Crystal & System & Functional & Remark & Result \\
\hline
In–O bond cleavage in In(OH)$_{2}$(H$_{2}$O)-OIn(OH)$_{2}$(H$_{2}$O) (In$_{2}$O$_{3}$ cluster model) by HF$_{2}$⁻ and NH$_{4}$⁺ in aqueous solution & microsolvated by 3 additional H2O, c(preassociated etchant) = 1 mol/L, entering ligand first adds to the metal center & r2SCAN-D4/SMD//B3LYP-D4 & this method missed its lab check; no saddle was found, so a constrained structure stands in for it; in ωB97M-V/SMD it lies below a neighboring minimum, so is no barrier from that side; includes the metal's uptake of water; the metal may hold too few waters; forms with a further bridge, which can be much lower, were left out & Gibbs energy of the second transition state relative to the separated reactants (In-O breaks, 25 °C) -48.3 kJ/mol \\
the aqueous cleavage of the Si-N bond of Si(NH2)2F-NH2 (a cluster model of silicon nitride) by acid hydrolysis with H3O⁺ & 3 further explicit waters, etchant at 1 mol/L, associative path & r2SCAN-D4/SMD//B3LYP-D4 & this method missed its lab check; in ωB97M-V/SMD it lies below a neighboring minimum, so is no barrier from that side & Gibbs energy of the second transition state relative to the separated reactants (H transfer, 25 °C) -27.8 kJ/mol; Gibbs energy of the third transition state relative to the separated reactants (2 H transfers, 25 °C) -37.5 kJ/mol \\
Hf–O bond cleavage in Hf(OH)$_{3}$-OHf(OH)$_{3}$ (HfO$_{2}$ cluster model) by acetic acid in aqueous solution & 3 added explicit waters, c(etchant) = 1 mol/L, via initial addition of the new group to the metal & ωB97M-V/SMD//B3LYP-D4 & this method missed its lab check; in ωB97M-V/SMD it lies below a neighboring minimum, so is no barrier from that side; includes the metal's uptake of water; the metal may hold too few waters; forms with a further bridge, which can be much lower, were left out & Gibbs energy of the second transition state relative to the separated reactants (H transfer, 25 °C) -108.8 kJ/mol \\
the aqueous cleavage of the Si-N bond of SiF3-NHSiH3 (a cluster model of silicon nitride) by F⁻ with NH4⁺ & 3 further explicit waters, etchant at 1 mol/L, its parts already together, associative path & DLPNO-CCSD(T)/CBS//B3LYP-D4 plus ωB97M-V/SMD solvation & this method missed its lab check; in ωB97M-V/SMD it lies below a neighboring minimum, so is no barrier from that side & Gibbs energy of the second transition state relative to the separated reactants (Si-O forms, 25 °C) 11.6 kJ/mol; Gibbs energy of the fourth transition state relative to the separated reactants (2 H transfers, 25 °C) -16.6 kJ/mol \\
aqueous Si(CH$_{3}$)(NH$_{2}$)$_{2}$-NHSiH$_{3}$ + HF + H$_{3}$O⁺ reaction (Si–N cleavage, SiCN cluster model) & associative mechanism, 3 additional explicit waters, preformed etchant complex at 1 mol/L & LC-ωPBE-D3(BJ)/SMD//B3LYP-D4 & this method missed its lab check; in ωB97M-V/SMD it lies below a neighboring minimum, so is no barrier from that side & Gibbs energy of the second transition state relative to the separated reactants (2 H transfers, 25 °C) -59.1 kJ/mol; Gibbs energy of the third transition state relative to the separated reactants (H transfer, 25 °C) -57.1 kJ/mol \\
the aqueous cleavage of the Sb-O bond of Sb(OH)2-OSb(OH)2 (a cluster model of the native oxide of a III-V compound of Sb) by H2O2 (keeping its O-O bond) & 3 further explicit waters, etchant at 1 mol/L, associative path & LC-ωPBE-D3(BJ)/SMD//B3LYP-D4 & this method missed its lab check; no saddle was found, so a constrained structure stands in for it & Gibbs energy of the second transition state relative to the separated reactants (Sb-O breaks, 25 °C) 40.1 kJ/mol \\
water attack on Ge(OH)$_{3}$-Cl with Ge–Cl bond rupture in aqueous media & pure water, 3 explicit water molecules added, via the associative pathway & r2SCAN-D4/SMD//B3LYP-D4 & this method missed its lab check; in ωB97M-V/SMD it lies below a neighboring minimum, so is no barrier from that side & Gibbs energy of the second transition state relative to the separated reactants (H transfer, 25 °C) 1.9 kJ/mol \\
SiCl$_{2}$(OH)-Cl + H$_{3}$O⁺(aq) (acid hydrolysis, Si–Cl cleavage) & 3 additional explicit water molecules, 1 M etchant, associative mechanism & DLPNO-CCSD(T)/CBS//B3LYP-D4 plus ωB97M-V/SMD solvation & this method missed its lab check; in ωB97M-V/SMD it lies below a neighboring minimum, so is no barrier from that side; probably too high, as the hydronium must stay beside the bond & Gibbs energy of the second transition state relative to the separated reactants (H transfer, 25 °C) 74.1 kJ/mol \\
the aqueous cleavage of the In-As bond of InCl2(H2O)-AsH2 (a cluster model of InAs) by acid hydrolysis with H3O⁺ & 3 further explicit waters, etchant at 1 mol/L, hydrolysis & ωB97M-V/C-PCM//B3LYP-D4 & this method missed its lab check; the vibrations don't confirm a saddle; includes the metal's uptake of water; the metal may hold too few waters & Gibbs energy of the second transition state relative to the separated reactants (In-As breaks, 25 °C) 45.1 kJ/mol \\
Si–N bond cleavage by HF$_{2}$⁻ at Si(NH$_{2}$)$_{2}$-NH in the Si(NH$_{2}$)$_{2}$NH(SiH$_{2}$NH) ring (silicon nitride cluster model) in aqueous solution & 3 additional explicit water molecules, 1 M etchant, associative mechanism & r2SCAN-D4/SMD//B3LYP-D4 & this method missed its lab check; in ωB97M-V/SMD it lies below a neighboring minimum, so is no barrier from that side & Gibbs energy of the second transition state relative to the separated reactants (Si-N breaks, 25 °C) -50.2 kJ/mol \\
aqueous cleavage of the Si-F bond of Si(OH)3-F by water (helped by NH4⁺) & 3 additional explicit water molecules, 1 M etchant, associative mechanism & PBE0-D3(BJ)/SMD//B3LYP-D4 & this method missed its lab check; in ωB97M-V/SMD it lies below a neighboring minimum, so is no barrier from that side & Gibbs energy of the second transition state relative to the separated reactants (H transfer, 25 °C) 42.7 kJ/mol \\
attack by water, facilitated by aqueous H$_{2}$PO$_{4}$⁻, that cleaves the Si–N linkage of a Si(OH)$_{3}$-N(SiH$_{3}$)$_{2}$ cluster representing silicon nitride & 3 additional explicit water molecules, 1 M etchant, associative mechanism & ωB97M-V/SMD//B3LYP-D4 & this method missed its lab check; in ωB97M-V/SMD it lies below a neighboring minimum, so is no barrier from that side & Gibbs energy of the second transition state relative to the separated reactants (Si-N breaks and H transfer, 25 °C) 61.4 kJ/mol \\
the aqueous cleavage of the Si-O bond of Si(OH)3-OSi(OH)F2 (a cluster model of SiO2) by HF with H3O⁺ & 3 further explicit waters, etchant at 1 mol/L, its parts already together, associative path & r2SCAN-D4/SMD//B3LYP-D4 & this method missed its lab check; in ωB97M-V/SMD it lies below a neighboring minimum, so is no barrier from that side & Gibbs energy of the second transition state relative to the separated reactants (H transfer, 25 °C) 19.9 kJ/mol \\
B–O bond scission by HF(aq) in the B(OH)$_{2}$-OSi(OH)$_{3}$ cluster model of borosilicate glass & 3 additional explicit water molecules, 1 M etchant, associative mechanism & ωB97M-V/C-PCM//B3LYP-D4 & this method missed its lab check; in ωB97M-V/SMD it lies below a neighboring minimum, so is no barrier from that side & Gibbs energy of the second transition state relative to the separated reactants (H transfer, 25 °C) 31.6 kJ/mol \\
the aqueous cleavage of the Si-O bond of Si(OSiH3)2F-OSiH3 (a cluster model of SiO2) by water (helped by NH4⁺) & 3 further explicit waters, etchant at 1 mol/L, associative path & ωB97M-V/C-PCM//B3LYP-D4 & this method missed its lab check; in ωB97M-V/SMD it lies below a neighboring minimum, so is no barrier from that side & Gibbs energy of the second transition state relative to the separated reactants (H transfer, 25 °C) 72.5 kJ/mol; Gibbs energy of the third transition state relative to the separated reactants (H transfer, 25 °C) 75.8 kJ/mol; Gibbs energy of the fourth transition state relative to the separated reactants (Si-O breaks, 25 °C) 70.2 kJ/mol \\
hydrolytic cleavage of the silicon–oxygen bond of the SiO$_{2}$ model compound Si(OH)$_{2}$F-OSiH$_{3}$ by H$_{3}$O⁺ in aqueous acid & 6 additional explicit water molecules, 1 M etchant, associative mechanism & ωB97M-V/SMD//B3LYP-D4 & this method missed its lab check; in ωB97M-V/SMD it lies below a neighboring minimum, so is no barrier from that side; probably too high, as the hydronium must stay beside the bond & Gibbs energy of the second transition state relative to the separated reactants (H transfer, 25 °C) 60.9 kJ/mol; Gibbs energy of the third transition state relative to the separated reactants (2 H transfers, 25 °C) 63.9 kJ/mol \\
aqueous H$_{2}$O$_{2}$/H$_{3}$O⁺ oxidation of the In-P bond in the InP model cluster In(OH)$_{2}$(H$_{2}$O)-PH$_{2}$ & 1 mol dm⁻³ preassociated etchant, 3 further water molecules treated explicitly, oxidation in more than one elementary step & ωB97M-V/C-PCM//B3LYP-D4 & this method missed its lab check; no saddle was found, so a constrained structure stands in for it; includes the metal's uptake of water; the metal may hold too few waters & Gibbs energy of the second transition state relative to the separated reactants (In-O forms, 25 °C) -332.1 kJ/mol \\
aqueous YF$_{2}$(H$_{2}$O)-OY(OH)$_{2}$(H$_{2}$O) + HF reaction (Y–O cleavage, Y$_{2}$O$_{3}$ cluster model) & 3 added explicit waters, c(etchant) = 1 mol/L, via initial addition of the new group to the metal & LC-ωPBE-D3(BJ)/SMD//B3LYP-D4 & this method missed its lab check; in ωB97M-V/SMD it lies below a neighboring minimum, so is no barrier from that side; includes the metal's uptake of water; the metal may hold too few waters; forms with a further bridge, which can be much lower, were left out & Gibbs energy of the second transition state relative to the separated reactants (2 H transfers, 25 °C) -83.2 kJ/mol \\
aqueous Si-N bond scission in Si(NHSiH$_{3}$)$_{2}$(NH$_{2}$)-NHSiH$_{3}$ (a cluster representing silicon nitride) by HF in the presence of H$_{3}$O⁺ & associative mechanism, 3 additional explicit waters, preformed etchant complex at 1 mol/L & ωB97M-V/C-PCM//B3LYP-D4 & this method missed its lab check; in ωB97M-V/SMD it lies below a neighboring minimum, so is no barrier from that side & Gibbs energy of the second transition state relative to the separated reactants (H transfer, 25 °C) -58.9 kJ/mol \\
the aqueous cleavage of the Si-N bond of Si(NH2)3-NHSiH3 (a cluster model of silicon nitride) by HF2⁻ & 3 further explicit waters, etchant at 1 mol/L, associative path & r2SCAN-D4/SMD//B3LYP-D4 & this method missed its lab check; in ωB97M-V/SMD it lies below a neighboring minimum, so is no barrier from that side & Gibbs energy of the second transition state relative to the separated reactants (H transfer, 25 °C) 13.7 kJ/mol \\
the aqueous cleavage of the Ge-O bond of Ge(OH)3-OSiH3 (a cluster model of SiGe's oxide) by HF2⁻ with NH4⁺ & 3 further explicit waters, etchant at 1 mol/L, its parts already together, associative path & ωB97M-V/SMD//B3LYP-D4 & this method missed its lab check; in ωB97M-V/SMD it lies below a neighboring minimum, so is no barrier from that side & Gibbs energy of the second transition state relative to the separated reactants (H transfer, 25 °C) 13.8 kJ/mol \\
acid hydrolysis of the Ge–O bond in Ge(OH)$_{3}$-OSiH$_{3}$ (a cluster model of SiGe oxide) with aqueous H$_{3}$O⁺ & 3 additional explicit water molecules, 1 M etchant, associative mechanism & PBE0-D3(BJ)/SMD//B3LYP-D4 & this method missed its lab check; in ωB97M-V/SMD it lies below a neighboring minimum, so is no barrier from that side; probably too high, as the hydronium must stay beside the bond & Gibbs energy of the second transition state relative to the separated reactants (H transfer, 25 °C) 53.4 kJ/mol \\
Si-O bond-breaking step in wet etching of SiO$_{2}$ (modeled by the Si(OH)$_{2}$F-OSi(OH)$_{3}$ cluster) by liquid water & pure water, 3 explicit water molecules added, via the associative pathway & DLPNO-CCSD(T)/CBS//B3LYP-D4 plus ωB97M-V/SMD solvation & this method missed its lab check; in ωB97M-V/SMD it lies below a neighboring minimum, so is no barrier from that side & Gibbs energy of the second transition state relative to the separated reactants (H transfer, 25 °C) 51.7 kJ/mol; Gibbs energy of the third transition state relative to the separated reactants (H transfer, 25 °C) 60.2 kJ/mol \\
H$_{2}$PO$_{4}$⁻-assisted hydrolysis of the Si–O bond in Si(OSiH$_{3}$)F$_{2}$-OSiH$_{3}$ (SiO$_{2}$ cluster model) in aqueous solution & 3 additional explicit water molecules, 1 M etchant, associative mechanism & ωB97M-V/SMD//B3LYP-D4 & this method missed its lab check; in ωB97M-V/SMD it lies below a neighboring minimum, so is no barrier from that side & Gibbs energy of the second transition state relative to the separated reactants (H transfer, 25 °C) 19.5 kJ/mol; Gibbs energy of the third transition state relative to the separated reactants (H transfer, 25 °C) 31.1 kJ/mol \\
aqueous cleavage of the Sn-O bond of Sn(OH)3-OZn(OH)(H2O)2 (a cluster model of an oxide of In, Ga, Zn or Sn, such as IGZO or ITO) by H3PO4 & 3 added explicit waters, c(etchant) = 1 mol/L, via initial addition of the new group to the metal & ωB97M-V/SMD//B3LYP-D4 & this method missed its lab check; in ωB97M-V/SMD it lies below a neighboring minimum, so is no barrier from that side; includes the metal's uptake of water; the metal may hold too few waters; forms with a further bridge, which can be much lower, were left out & Gibbs energy of the second transition state relative to the separated reactants (H transfer, 25 °C) -110.5 kJ/mol \\
HF-promoted Si–N hydrolysis of the silicon nitride model cluster Si(NH$_{2}$)$_{2}$(OH)-NHSiH$_{3}$ in water & 3 additional explicit water molecules, 1 M etchant, associative mechanism & r2SCAN-D4/SMD//B3LYP-D4 & this method missed its lab check; in ωB97M-V/SMD it lies below a neighboring minimum, so is no barrier from that side & Gibbs energy of the second transition state relative to the separated reactants (H transfer, 25 °C) -9.9 kJ/mol \\
Si–N bond-breaking reaction between NH$_{3}$ and Si(NHSiH$_{3}$)$_{2}$(OH)-NHSiH$_{3}$ (silicon nitride in the cluster approximation) under aqueous conditions & 3 additional explicit water molecules, 1 M etchant, associative mechanism & r2SCAN-D4/SMD//B3LYP-D4 & this method missed its lab check; in ωB97M-V/SMD it lies below a neighboring minimum, so is no barrier from that side & Gibbs energy of the second transition state relative to the separated reactants (Si-N breaks, 25 °C) 77.6 kJ/mol \\
F⁻-induced rupture of the Si–Si bond in the model SiGe cluster SiH$_{2}$(OH)-Si(GeH$_{3}$)$_{3}$ in water & 3 additional explicit water molecules, 1 M etchant, associative mechanism & r2SCAN-D4/SMD//B3LYP-D4 & this method missed its lab check; in ωB97M-V/SMD it lies below a neighboring minimum, so is no barrier from that side & Gibbs energy of the second transition state relative to the separated reactants (Si-Si breaks, 25 °C) 30.4 kJ/mol \\
Si–Si bond scission in SiH$_{2}$(SiH$_{3}$)-SiH$_{3}$ (Si cluster model) by aqueous F⁻ in the presence of NH$_{4}$⁺ & associative mechanism, 3 additional explicit waters, preformed etchant complex at 1 mol/L & r2SCAN-D4/SMD//B3LYP-D4 & this method missed its lab check; no saddle was found, so a constrained structure stands in for it; in ωB97M-V/SMD it lies below a neighboring minimum, so is no barrier from that side & Gibbs energy of the second transition state relative to the separated reactants (Si-Si breaks, 25 °C) 105.4 kJ/mol \\
H3PO4-assisted Si(OH)3-NHSi(OH)3 + H2O reaction (aqueous Si–N cleavage, silicon nitride cluster model) & 3 added explicit waters, c(etchant) = 1 mol/L, along the associative path & LC-ωPBE-D3(BJ)/SMD//B3LYP-D4 & this method missed its lab check; a structure keeps a stray imaginary mode & Gibbs energy of the second transition state relative to the separated reactants (Si-N breaks and H transfer, 25 °C) 39.0 kJ/mol \\
B(OH)$_{2}$-OSi(OH)$_{3}$ + H$_{2}$PO$_{4}$⁻ reaction in water (B–O cleavage, borosilicate glass cluster model) & 3 additional explicit water molecules, 1 M etchant, associative mechanism & ωB97M-V/SMD//B3LYP-D4 & this method missed its lab check; in ωB97M-V/SMD it lies below a neighboring minimum, so is no barrier from that side & Gibbs energy of the second transition state relative to the separated reactants (H transfer, 25 °C) 33.3 kJ/mol; Gibbs energy of the third transition state relative to the separated reactants (B-O breaks, 25 °C) 32.3 kJ/mol \\
splitting of the Si–Br bond in Si(SiH$_{3}$)$_{3}$–Br (a cluster mimicking Si after halogen-based etching) on reaction with HF under aqueous conditions & 3 additional explicit water molecules, 1 M etchant, associative mechanism & PBE0-D3(BJ)/SMD//B3LYP-D4 & this method missed its lab check; no saddle was found, so a constrained structure stands in for it & Gibbs energy of the second transition state relative to the separated reactants (Si-Br breaks, 25 °C) 48.0 kJ/mol \\